Simulation summary

compound; symmetry; case; method; remark; Franck–Condon relaxation energy in charge state -1 after a vertical transition from charge state -2 [eV]; Huang–Rhys factor in charge state -1, starting from the geometry of charge state -2; ħΩ (charge -1, -1/-2 configuration coordinate) [meV]; Franck–Condon relaxation energy in charge state -2 after a vertical transition from charge state -1 [eV]; Huang–Rhys factor in charge state -2, starting from the geometry of charge state -1; ħΩ (charge -2, -1/-2 configuration coordinate) [meV]
HfZrO4; Pc; H interstitial paired with a W dopant on a Hf site, overall spin moment 2 μB when the defect charge is -1, 1 μB when it is -2, metastable arrangement when it is -1; DD-r2SCAN; such values missed their lab check; 1.26; 50; 21; 1.23; 42; 25